Computed values

[DFT-r2SCAN] ordered ZnSe₀.₂₅S₀.₇₅ (P4̄3m, cubic), Gd_Zn center, alloy with ordered site occupancies: distance from the Gd atom to its nearest neighbour, S (charge -1) = 2.61 Å, displacement of the Gd atom from the lattice site (charge -1) = 0.26 Å